wurtzite-type ZnO(10-10), clean surface, ligand transfer O* + CCl4 → O-CCl3* + Cl*, which hands Cl to a top Zn atom (originally bonded to 3 O), 1.34 nm² cell by r2SCAN+rVV10 (remark: not checked against measurements; other bonds change too) => reaction energy with the separated reactants as the zero of energy -3.44 eV
CH3C(CH)CHC(CH2)CH3(a) → CH3C(CH)CHC(CH)CH3(a) + H(a) on the Ru(10-15) facet by optB88-vdW//rev-vdW-DF2 (remark: not checked against measurements) => energy of reaction with all species adsorbed separately -0.40 eV
the reaction Al(EtCp)* → Al* + (EtCp)* on Al/Ir-terminated IrAl(110) by optB88-vdW//rev-vdW-DF2 (remark: this method puts whole depositions too far uphill) => energy of reaction with all species adsorbed separately 0.61 eV
the reaction Al(C2H5)F* → AlF* + C2H5* on Al-terminated Al3Ti(110) by optB88-vdW//rev-vdW-DF2 (remark: this method puts whole depositions too far uphill) => energy of reaction with all species adsorbed separately 0.60 eV
the reaction SiH2F2* → SiH2F* + F* on Si-terminated CoSi2(111) by RPBE//rev-vdW-DF2 (remark: not checked against measurements) => energy of reaction with all species adsorbed separately -0.15 eV
Si0.5Ge0.5(100)-(2×1), with one F on each dimer atom, etch step (*Ge)2(*GeF)SiF + F(g) → (*Ge)2SiF2 + *GeF• (F• breaking the Si-Ge dimer bond, from the Si side), at a site where one Si atom starts bonded to F at 1.59, Ge at 2.38, Ge at 2.39, Ge at 2.46 Å, 1.22 nm² cell by RPBE//r2SCAN+rVV10 (remark: not checked against measurements; one random arrangement of the alloy) => reaction energy with the separated reactants as the zero of energy -3.91 eV
otherwise adsorbate-free GaN(10-10) surface, reaction OH* → O* + H* (decomposition of an adsorbed fragment; the group's H moves to a surface N atom that is three or more bonds from its site, and its O atom bonds to a surface Ga atom that is two bonds from its site) at two bonded surface atoms (Ga-OH and N-H), 1.32 nm² cell by RPBE//r2SCAN+rVV10 (remark: not checked against measurements) => reaction energy, E(products) − E(reactants) 0.74 eV, reaction energy for forming the product at the most favourable site found 0.32 eV
the reaction Si2H6* + Cl* → SiH3SiH2* + HCl* on Si-terminated C54-TiSi2(111) by optB88-vdW//rev-vdW-DF2 (remark: not checked against measurements) => energy of reaction with all species adsorbed separately 0.70 eV
reaction HfI* + H* → Hf* + HI* on Si-terminated HfSi(210) (axes b < c < a) by rev-vdW-DF2 (remark: this method puts whole depositions too far uphill) => energy of reaction with all species adsorbed separately 2.28 eV
amorphous SiO2 with 4.1×10¹⁴ OH/cm², reaction O-H* + Ru(EtCp)(NC4H4) → O-Ru(EtCp)* + pyrrole (Ru(EtCp)(NC4H4) = (ethylcyclopentadienyl)(pyrrolyl)ruthenium) at a full inhibitor layer of bis(dimethylamino)dimethylsilane (bound by SiMe2(NMe2)2 + H* → SiC4H12N* + C2H7N; 2.1 per nm²), less one molecule per cell,, 1.45 nm² cell by optB88-vdW//r2SCAN+rVV10 (remark: not checked against measurements; one patch of a glass that a learned potential made; the reference layer relaxed to a lower form; the slab has a lower form) => reaction energy before product desorption, relative to the separated reactants -0.40 eV, net reaction energy with reactants and products at infinite separation 0.82 eV
Mo(110) (clean surface), reaction [S]* + Mo(CO)6 → [S]Mo(CO)5* + CO at a full inhibitor layer of hexanethiol (bound by HexSH → C6H13* + S* + ½ H2; 2.6 per nm²), 1.54 nm² cell by rev-vdW-DF2//r2SCAN+rVV10 (remark: not checked against measurements) => reaction energy before product desorption, relative to the separated reactants 0.51 eV
borophosphosilicate glass with three B and two P to 14 Si (modelled as Si28B6P4O75), reaction P-O + HF → P-F + H-O of one molecule with one P-O bond, mean over 3 typical bonds by PBE0-D3(BJ) on r2SCAN+rVV10 geometries (remark: the same calculation in r2SCAN+rVV10 missed its lab check on reaction energies; the glass is a bond-switching model) => product-state energy with the free molecule plus empty glass as the zero of energy (negative = more stable) 0.03 eV
Al(CH3)ClF* → Al(CH3)Cl* + F* on the Al-terminated RuAl(100) surface by optB88-vdW//rev-vdW-DF2 (remark: this method puts whole depositions too far uphill) => energy of reaction with all species adsorbed separately 0.73 eV
bare Cu(111), reaction [C5H4N]* + MoO2Cl2 → Cl* + [C5H4N]MoO2Cl* at a full inhibitor layer of pyridine (bound by pyridine → C5H4N* + ½ H2; 4.7 per nm²), 1.48 nm² cell by r2SCAN+rVV10 (remark: not checked against measurements) => reaction energy before product desorption, relative to the separated reactants 0.12 eV
splitting of chemisorbed H2O into adsorbed OH and a hydrogen adatom on Si-terminated MoSi2(112) with the tetragonal structure by RPBE//rev-vdW-DF2 (remark: not checked against measurements) => energy of reaction with all species adsorbed separately -1.43 eV
CH3C(O)2CC(CH2)O* dissociation into CH3C(O)O* and CH2C(C)O* on Rh(211) by RPBE//rev-vdW-DF2 (remark: not checked against measurements) => energy of reaction with all species adsorbed separately -2.22 eV
the reaction HCOOH* → HCO* + OH* on Ir(211) by optB88-vdW//rev-vdW-DF2 (remark: not checked against measurements) => energy of reaction with all species adsorbed separately -0.88 eV
decomposition SiH2F* → SiH2* + F* over Si-terminated PtSi(011), indexed with b < a < c by rev-vdW-DF2 (remark: not checked against measurements) => energy of reaction with all species adsorbed separately -0.36 eV
the reaction Mo((CH3)3CN)2(N(CH3)2)2* → Mo(CH3C(CH2)(CH3)N)((CH3)3CN)(N(CH3)2)2* + H* on Mo/N-terminated β-Mo2N(001) by RPBE//rev-vdW-DF2 (remark: this method puts whole depositions too far uphill) => energy of reaction with all species adsorbed separately 0.02 eV
AlN(0001) with a mixed 3:1 NH2:NH3 termination, one group on every top Al atom, reaction N-H* + MoCp2H2 → N-MoH2(C5H5)* + CpH (MoCp2H2 = bis(cyclopentadienyl)dihydridomolybdenum), 1.00 nm² cell by optB88-vdW//r2SCAN+rVV10 (remark: not checked against measurements; other bonds change too; the gaseous product is hardly bound there; the polar slab has an unscreened field) => reaction energy before product desorption, relative to the separated reactants 1.53 eV
2×1-reconstructed Si(001), otherwise H-terminated, reaction SiCl3* + H* → SiCl2* + HCl(g) (elimination from an adsorbed fragment; the group's Cl leaves with the other site's H) at neighbouring atoms of two dimers in one row (Si-SiCl3 and Si-H), 2.36 nm² cell by r2SCAN+rVV10 (remark: not checked against measurements; the path's product lies well above the lowest) => E_rxn to fully separated products 3.47 eV, energy of reaction to the adsorbed products (desorption not included) 3.23 eV, product desorption energy 0.25 eV
Al(acac)(CH3)* → Al(CH3)* + acac* on the Al/Rh-terminated RhAl(110) surface, acac: acetylacetonate by optB88-vdW//rev-vdW-DF2 (remark: this method puts whole depositions too far uphill) => energy of reaction with all species adsorbed separately 0.94 eV
W(110) with 0.9 I per nm² on its terrace, etch step *WI2 + *I → WI3(g) (the W is an adatom, and takes I from the terrace), 1.13 nm² cell by RPBE//r2SCAN+rVV10 (remark: not checked against measurements; other bonds change too) => ΔE_rxn before desorption of the products 0.04 eV
decomposition of adsorbed Ta(NH)F3 to adsorbed Ta(NH)F2 and adsorbed F on the nitrogen-terminated (10-11) face of ε-TaN by RPBE//rev-vdW-DF2 (remark: this method puts whole depositions too far uphill) => energy of reaction with all species adsorbed separately -0.45 eV